monoclinic Ge$_{4}$Bi$_{3}$SbTe$_{10}$ (space group #6)
functional: optB88-vdW
remark: doubtful: it includes the strain energy of another functional's geometry
mixing energy relative to Ge$_{2}$Sb$_{2}$Te$_{5}$ and Ge$_{2}$Bi$_{2}$Te$_{5}$ in the Cm structure: 1.317 meV/atom

MgZn2-type HfAl$_{2}$
functional: PBEsol
density of states N(E) averaged over approximately E$_{F}$ ± 0.4 eV: 0.362 states/eV per atom

rhombohedral Zr$_{5}$Al$_{2}$C$_{3}$ (space group #166)
functional: PET-OMAD-S (machine-learned potential)
second-order elastic constant C$_{44}$: 83.64 GPa
Poisson's ratio (Hill): 0.226

(001)-oriented monoclinic TiGeSi surface (space group #15), 10.7 Å slab
functional: PBEsol
calculated energy band gap: 0.0 eV

Hf2ZrSe5Te (space group P3m1), Bi substituting for Te, 1 in 4
functional: PBE+D3(BJ)
energy of substitution: 1.3 eV

ZrN (space group P63/mmc), neutral N vacancy, 36-atom cell, N-rich
functional: SCAN
remark: doubtful: it includes the strain energy of another functional's geometry
E$_{form}$: 3.8 eV

(11$\bar{2}$0)-oriented rhombohedral RuCuAl$_{4}$ surface (space group #166), 4.1 Å slab
functional: PBEsol
electron work function: 4.4 eV

(11$\bar{2}$0)-oriented rhombohedral InGa$_{3}$AlP$_{5}$ surface (space group #160), 7.8 Å slab
functional: PBEsol
surface energy γ: 0.8 J/m²